{"formula": "hydroxylated α-cristobalite SiO₂(101) with 4.9 single silanols per nm²", "case": "reaction O-TaCl4* + ZnEt2 → O-TaEtCl3* + ZnEtCl (ligand swap with a co-reactant; following O-H* + TaCl5 → O-TaCl4* + HCl; the grafted Ta is bonded to one O and one OH of the surface), 1.63 nm² slab cell", "xc": "r²SCAN+rVV10", "length of the newly formed Ta-C bond in the product [angstrom]": 2.14}